HSE gives the (110) surface of CoNiAs [F-43m] (3.8 Å film) a density of states within about 0.2 eV of the Fermi level of 0.456 states/eV per atom.

GGA-PBEsol gives the (110) surface of tetragonal Ni4CuAl3 [P4/mmm] (film 10.2 angstroms in thickness) a density of states within about 0.2 eV of the Fermi level of 0.542 states/eV per atom.

DFT-LDA gives the (010) surface of Ca2CuGe2 [C2/m] (6.5 Å film) (remark: doubtful: it includes the strain energy of another functional's geometry) a surface energy of 1.25 J/m².

SOGGA predicts that the Ni_{Pt} defect in tetragonal PtAuCu6 [P4/mmm] (1 of 4 replaced) has a density of states within about 0.4 eV of the Fermi level of 0.319 states/eV per atom.

DFT-LDA predicts that Br substituting for Se (site 1 of 2) in YCu2BiO2Se2 [P4mm] (1 in 8) has a theoretical widest gap near the Fermi level of 0.339 eV and a theoretical gap between filled and empty levels of 0.000 eV.

r²SCAN predicts that the (001) surface of cubic EuPtGe [P213] (film 9.7 angstroms in thickness) has a density of states within about 0.2 eV of the Fermi level of 1.460 states/eV per atom, a spin polarisation near the Fermi level of 65.80 % and a largest spin moment on one atom of 6.890 μB.

HSE predicts that the (100) surface of tetragonal Ni2AuIn [I-4m2] (film 7.6 angstroms in thickness) (remark: doubtful: it includes the strain energy of another functional's geometry) has a surface energy of 1.47 J/m².

AM05 gives CuAl2O4 spinel a density of states within about 0.4 eV of the Fermi level of 0.500 states/eV per atom, a spin polarisation near the Fermi level of -65.31 % and a largest spin moment on one atom of 0.630 μB.